DFT (r2SCAN) predicts that chalcopyrite ZnGeN$_2$ has a max. longitudinal piezo coefficient e of 0.44 C m⁻², a maximum d$_{33}$ over all directions of 1.5 pC/N, a highest shear-mode piezoelectric charge coefficient of 2.7 pC/N, a hydrostatic charge coefficient d$_h$ (absolute value) of 0.0 pC/N, a maximum longitudinal piezoelectric voltage coefficient g$_{33}$* of 16.5 mV m/N and a max. thickness-mode k² of 0.6 %.
r2SCAN+U and HSE06 gives monoclinic TiVO$_4$ in Cm a max. longitudinal piezo coefficient e of 1.36 C m⁻², a maximum d$_{33}$ over all directions of 7.8 pC/N, a highest shear-mode piezoelectric charge coefficient of 18.7 pC/N, a hydrostatic charge coefficient d$_h$ (absolute value) of 4.6 pC/N, a maximum longitudinal piezoelectric voltage coefficient g$_{33}$* of 33.3 mV m/N and a max. thickness-mode k² of 1.8 %.
r2SCAN+rVV10 and r2SCAN predicts that monoclinic C$_5$H$_{11}$KO$_8$S in P2$_1$ has a max. longitudinal piezo coefficient e of 0.19 C m⁻² and a largest effective e$_{31}$ of a substrate-clamped film of 0.31 C m⁻².
r2SCAN+rVV10 and r2SCAN predicts that monoclinic Se$_2$S in C2 has a max. longitudinal piezo coefficient e of 0.55 C m⁻², a maximum d$_{33}$ over all directions of 67.9 pC/N, a highest shear-mode piezoelectric charge coefficient of 145 pC/N, a hydrostatic charge coefficient d$_h$ (absolute value) of 15.4 pC/N, a maximum longitudinal piezoelectric voltage coefficient g$_{33}$* of 575 mV m/N and a max. thickness-mode k² of 18.9 %.
r2SCAN+rVV10 and r2SCAN predicts that tetragonal Mg$_2$Cd$_3$TeS$_4$ in I$\bar{4}$m2 has a max. longitudinal piezo coefficient e of 0.29 C m⁻², a maximum d$_{33}$ over all directions of 6.2 pC/N, a highest shear-mode piezoelectric charge coefficient of 13.3 pC/N, a hydrostatic charge coefficient d$_h$ (absolute value) of 0.0 pC/N, a maximum longitudinal piezoelectric voltage coefficient g$_{33}$* of 81.8 mV m/N and a max. thickness-mode k² of 1.3 %.
r2SCAN+rVV10 and r2SCAN predicts that Rb2HgSnTe4 in No. 121 has a max. longitudinal piezo coefficient e of 0.12 C m⁻², a maximum d$_{33}$ over all directions of 5.7 pC/N, a highest shear-mode piezoelectric charge coefficient of 12.4 pC/N, a hydrostatic charge coefficient d$_h$ (absolute value) of 0.0 pC/N, a maximum longitudinal piezoelectric voltage coefficient g$_{33}$* of 57.3 mV m/N and a max. thickness-mode k² of 0.5 %.
DFT (r2SCAN) gives orthorhombic SrGa$_4$O$_7$ in Pmn2$_1$ a max. longitudinal piezo coefficient e of 2.05 C m⁻², a maximum d$_{33}$ over all directions of 30.8 pC/N, a highest shear-mode piezoelectric charge coefficient of 24.5 pC/N, a hydrostatic charge coefficient d$_h$ (absolute value) of 24.7 pC/N, a maximum longitudinal piezoelectric voltage coefficient g$_{33}$* of 184 mV m/N and a max. thickness-mode k² of 36.4 %.
DFT (r2SCAN) gives monoclinic TaO(PO$_4$) in Cc a max. longitudinal piezo coefficient e of 11.6 C m⁻², a maximum d$_{33}$ over all directions of 56.7 pC/N, a highest shear-mode piezoelectric charge coefficient of 66.3 pC/N, a hydrostatic charge coefficient d$_h$ (absolute value) of 15.3 pC/N, a maximum longitudinal piezoelectric voltage coefficient g$_{33}$* of 32.7 mV m/N and a max. thickness-mode k² of 32.0 %.
DFT (r2SCAN) gives cubic TiFeRhAl in F$\bar{4}$3m a max. longitudinal piezo coefficient e of 0.88 C m⁻², a maximum d$_{33}$ over all directions of 3.3 pC/N, a highest shear-mode piezoelectric charge coefficient of 5.7 pC/N, a hydrostatic charge coefficient d$_h$ (absolute value) of 0.0 pC/N, a maximum longitudinal piezoelectric voltage coefficient g$_{33}$* of 6.8 mV m/N and a max. thickness-mode k² of 0.4 %.
DFT (r2SCAN) predicts that SrCaZnP2 in Cmc21 has a max. longitudinal piezo coefficient e of 0.77 C m⁻², a maximum d$_{33}$ over all directions of 16.3 pC/N, a highest shear-mode piezoelectric charge coefficient of 31.8 pC/N, a hydrostatic charge coefficient d$_h$ (absolute value) of 7.5 pC/N, a maximum longitudinal piezoelectric voltage coefficient g$_{33}$* of 98.7 mV m/N and a max. thickness-mode k² of 5.5 %.
DFT (r2SCAN) gives tetragonal Ag$_2$AlBO$_4$ in I$\bar{4}$ a max. longitudinal piezo coefficient e of 0.52 C m⁻², a maximum d$_{33}$ over all directions of 4.5 pC/N, a highest shear-mode piezoelectric charge coefficient of 9.6 pC/N, a hydrostatic charge coefficient d$_h$ (absolute value) of 0.0 pC/N, a maximum longitudinal piezoelectric voltage coefficient g$_{33}$* of 48.5 mV m/N and a max. thickness-mode k² of 1.3 %.
DFT (r2SCAN) gives tetragonal Hf$_2$Ni$_2$AlSb in I$\bar{4}$2d a max. longitudinal piezo coefficient e of 0.26 C m⁻², a maximum d$_{33}$ over all directions of 1.6 pC/N, a highest shear-mode piezoelectric charge coefficient of 2.9 pC/N, a hydrostatic charge coefficient d$_h$ (absolute value) of 0.0 pC/N, a maximum longitudinal piezoelectric voltage coefficient g$_{33}$* of 7.3 mV m/N and a max. thickness-mode k² of 0.1 %.
DFT (r2SCAN) predicts that half-Heusler TaCoSn in F-43m has a max. longitudinal piezo coefficient e of 1.40 C m⁻², a maximum d$_{33}$ over all directions of 8.4 pC/N, a highest shear-mode piezoelectric charge coefficient of 14.5 pC/N, a hydrostatic charge coefficient d$_h$ (absolute value) of 0.0 pC/N, a maximum longitudinal piezoelectric voltage coefficient g$_{33}$* of 30.1 mV m/N and a max. thickness-mode k² of 2.5 %.
r2SCAN+rVV10 and r2SCAN gives monoclinic Mg$_2$Cd$_2$TeSe$_3$ in C2 a max. longitudinal piezo coefficient e of 0.24 C m⁻², a maximum d$_{33}$ over all directions of 5.5 pC/N, a highest shear-mode piezoelectric charge coefficient of 9.7 pC/N, a hydrostatic charge coefficient d$_h$ (absolute value) of 0.2 pC/N, a maximum longitudinal piezoelectric voltage coefficient g$_{33}$* of 73.2 mV m/N and a max. thickness-mode k² of 1.0 %.
DFT (r2SCAN) gives monoclinic CaZn$_3$O$_4$ in Cm a max. longitudinal piezo coefficient e of 1.24 C m⁻², a maximum d$_{33}$ over all directions of 26.0 pC/N, a highest shear-mode piezoelectric charge coefficient of 52.2 pC/N, a hydrostatic charge coefficient d$_h$ (absolute value) of 1.3 pC/N, a maximum longitudinal piezoelectric voltage coefficient g$_{33}$* of 206 mV m/N and a max. thickness-mode k² of 10.7 %.
DFT (r2SCAN) predicts that cubic Li$_4$Al$_3$Ge$_3$O$_{12}$Br in P$\bar{4}$3n has a max. longitudinal piezo coefficient e of 0.22 C m⁻², a maximum d$_{33}$ over all directions of 2.7 pC/N, a highest shear-mode piezoelectric charge coefficient of 4.7 pC/N, a hydrostatic charge coefficient d$_h$ (absolute value) of 0.0 pC/N, a maximum longitudinal piezoelectric voltage coefficient g$_{33}$* of 55.9 mV m/N and a max. thickness-mode k² of 0.9 %.
r2SCAN+rVV10 and r2SCAN gives orthorhombic RbGeI$_3$ in P2$_1$2$_1$2$_1$ a max. longitudinal piezo coefficient e of 0.03 C m⁻², a maximum d$_{33}$ over all directions of 1.7 pC/N, a highest shear-mode piezoelectric charge coefficient of 11.7 pC/N, a hydrostatic charge coefficient d$_h$ (absolute value) of 0.0 pC/N, a maximum longitudinal piezoelectric voltage coefficient g$_{33}$* of 10.1 mV m/N and a max. thickness-mode k² of 0.0 %.
r2SCAN and HSE06 gives Sr3Gd4O9 in R3 a max. longitudinal piezo coefficient e of 0.65 C m⁻², a maximum d$_{33}$ over all directions of 3.9 pC/N, a highest shear-mode piezoelectric charge coefficient of 7.5 pC/N, a hydrostatic charge coefficient d$_h$ (absolute value) of 1.6 pC/N, a maximum longitudinal piezoelectric voltage coefficient g$_{33}$* of 22.4 mV m/N and a max. thickness-mode k² of 1.0 %.
DFT (r2SCAN) predicts that orthorhombic BaMo$_2$O$_5$(SeO$_3$)$_2$ in Cmc2$_1$ has a max. longitudinal piezo coefficient e of 0.33 C m⁻², a maximum d$_{33}$ over all directions of 5.6 pC/N, a highest shear-mode piezoelectric charge coefficient of 10.7 pC/N, a hydrostatic charge coefficient d$_h$ (absolute value) of 4.0 pC/N, a maximum longitudinal piezoelectric voltage coefficient g$_{33}$* of 60.0 mV m/N and a max. thickness-mode k² of 1.6 %.
r2SCAN+rVV10 and r2SCAN gives ZnInGaTe3S in P1 a max. longitudinal piezo coefficient e of 0.22 C m⁻², a maximum d$_{33}$ over all directions of 4.6 pC/N, a highest shear-mode piezoelectric charge coefficient of 7.2 pC/N, a hydrostatic charge coefficient d$_h$ (absolute value) of 0.8 pC/N, a maximum longitudinal piezoelectric voltage coefficient g$_{33}$* of 46.4 mV m/N and a max. thickness-mode k² of 0.7 %.
r2SCAN+rVV10 and r2SCAN gives KSnSb in P63mc a max. longitudinal piezo coefficient e of 0.10 C m⁻², a maximum d$_{33}$ over all directions of 4.5 pC/N, a highest shear-mode piezoelectric charge coefficient of 6.9 pC/N, a hydrostatic charge coefficient d$_h$ (absolute value) of 2.2 pC/N, a maximum longitudinal piezoelectric voltage coefficient g$_{33}$* of 54.3 mV m/N and a max. thickness-mode k² of 0.2 %.
r2SCAN+rVV10 and r2SCAN predicts that tetragonal ZnGaAlTe$_4$ in I$\bar{4}$ has a max. longitudinal piezo coefficient e of 0.07 C m⁻², a maximum d$_{33}$ over all directions of 1.1 pC/N, a highest shear-mode piezoelectric charge coefficient of 2.2 pC/N, a hydrostatic charge coefficient d$_h$ (absolute value) of 0.0 pC/N, a maximum longitudinal piezoelectric voltage coefficient g$_{33}$* of 11.8 mV m/N and a max. thickness-mode k² of 0.1 %.
DFT (r2SCAN) gives tetragonal AgCd$_2$AlO$_4$ in I$\bar{4}$2m a max. longitudinal piezo coefficient e of 0.83 C m⁻², a maximum d$_{33}$ over all directions of 13.5 pC/N, a highest shear-mode piezoelectric charge coefficient of 25.8 pC/N, a hydrostatic charge coefficient d$_h$ (absolute value) of 0.0 pC/N, a maximum longitudinal piezoelectric voltage coefficient g$_{33}$* of 106 mV m/N and a max. thickness-mode k² of 3.6 %.
r2SCAN+U and HSE06 predicts that monoclinic Na$_4$FeO$_3$ in Cc has a max. longitudinal piezo coefficient e of 0.60 C m⁻², a maximum d$_{33}$ over all directions of 9.7 pC/N, a highest shear-mode piezoelectric charge coefficient of 13.1 pC/N, a hydrostatic charge coefficient d$_h$ (absolute value) of 4.8 pC/N, a maximum longitudinal piezoelectric voltage coefficient g$_{33}$* of 113 mV m/N and a max. thickness-mode k² of 5.0 %.